Computed values

Crystal  Symmetry  System  Functional  Remark  E_f [eV]
WSeTe  -  W_Te (q = 0) in a sheet, under +1.2% of biaxial strain in its plane, 36-atom cell, from the pure elements  r2SCAN+rVV10  doubtful: it includes the strain energy of another functional's geometry  5.14
NbVGa6  C2/m  neutral Ga vacancy (next to 8 Ga, 2 Nb and 2 V), 24-atom cell, from the pure elements  MACE-MPA-0 (machine-learned potential)  -  0.92
MgPbI₄  P3̄m1, #164  V_Pb (q = 0), 24-atom cell, from the pure elements  PBE+D3  doubtful: it includes the strain energy of another functional's geometry  3.03
Cd₃SeTe₂  C2, #5  Se_Te (q = 0), 24-atom cell, from the pure elements  PET-OMAD-S (machine-learned potential)  -  -0.32
GeHf₅N₈  I4̄, #82  V_Hf (q = 0) (site 1 of 2), 28-atom cell, from the pure elements  PBE  -  11.01
chalcopyrite BeSiN₂  I4̄2d, #122  V_Si (q = 0), 32-atom cell, from the pure elements  PBEsol  -  9.05
Ga₃P₂As  P3m1, #156  As_P (q = 0) (site 2 of 2), 24-atom cell, from the pure elements  revPBE  doubtful: it includes the strain energy of another functional's geometry  0.31
ZrNi₄Zn  F4̄3m, #216  V_Zr (q = 0), 24-atom cell, from the pure elements  LDA  doubtful: it includes the strain energy of another functional's geometry  4.43
Na₃HfF₈  Cmcm, #63  V_F (q = 0) (next to 2 F and 4 Na), 24-atom cell, from the pure elements  PBE  -  -0.42
SiGe  Cm, #8  V_Si (q = 0) (site 5 of 5), 30-atom cell, Ge-rich  r2SCAN  doubtful: it includes the strain energy of another functional's geometry  3.86
MoSeTe  P-6m2  neutral Se-on-Te antisite, under -0.75% of biaxial strain in the (0001) plane, 24-atom cell, from the pure elements  rev-vdW-DF2  -  -0.81
GeSi₃  R3m, #160  V_Si (q = 0) (next to 4 Si), 28-atom cell, Ge-rich  LDA  doubtful: it includes the strain energy of another functional's geometry  3.04
Ru  Fm3̄m, #225  Ruᵢ (q = 0), 36-atom cell, from the pure elements  EAM (force field)  -  3.77
GeSb₂Se₂Te₂  R3m, #160  V_Sb (q = 0) (next to 3 Se and 3 Te), 28-atom cell, from the pure elements  optB88-vdW  doubtful: it includes the strain energy of another functional's geometry  0.98
MgZn₃O₄  Pm3̄m, #221  V_O (q = 0) (next to 2 Mg and 4 Zn), 32-atom cell, from the pure elements  TPSS  doubtful: it includes the strain energy of another functional's geometry  4.76
Hg₅In₂Te₈  I4̄m2, #119  V_Hg (q = 0) (site 2 of 2), 30-atom cell, from the pure elements  PET-OMat-S (machine-learned potential)  -  0.86